First-principles data

Compound; Space group; Case; Method; Result
ordered Al₀.₅In₀.₅N; P4̄m2; uniaxial strain ∥ [100]: +1%; r²SCAN+D3(BJ); "wavenumber of the lowest-lying optical phonon at the Brillouin zone centre (negative if imaginary) 211.4 cm^-1; average high-frequency dielectric constant 5.644; long-wavelength refractive index n_∞ averaged over polarisation directions 2.376"
SrGa₄O₇; C2/c; uniaxial strain ∥ [001]: +0.8%; DFT-r2SCAN; wavenumber of the lowest-lying optical phonon at the Brillouin zone centre (negative if imaginary) 75.39 cm^-1
Ga₂AlBP₄; P3m1; -1.5% isotropic strain within the (101̄0) plane; PET-MAD-S 1.6 (machine-learned potential); wavenumber of the lowest-lying optical phonon at the Brillouin zone centre (negative if imaginary) 75.67 cm^-1
WZnAl₂; I4̄m2; -; DFT-HSE06; wavenumber of the lowest-lying optical phonon at the Brillouin zone centre (negative if imaginary) 142.0 cm^-1
TiSnS₄; P222₁; -; PET-MAD-S 1.6 (machine-learned potential); "wavenumber of the lowest-lying optical phonon at the Brillouin zone centre (negative if imaginary) 55.18 cm^-1; lattice thermal conductivity at 300 K, averaged over x, y and z 1.735 W/m-K; isotopically pure lattice thermal conductivity κ_pure at 300 K, averaged over x, y and z 1.749 W/m-K"
AgTlSSe; I212121; -; DFT-PBEsol; wavenumber of the lowest-lying optical phonon at the Brillouin zone centre (negative if imaginary) 24.27 cm^-1
ordered BaZn₂CdAl₀.₅Ga₀.₅; Amm2; -; DFT-PBEsol; wavenumber of the lowest-lying optical phonon at the Brillouin zone centre (negative if imaginary) 40.96 cm^-1
Sr₂RhAg; P4/mmm; -; DFT-PBEsol; wavenumber of the lowest-lying optical phonon at the Brillouin zone centre (negative if imaginary) 72.77 cm^-1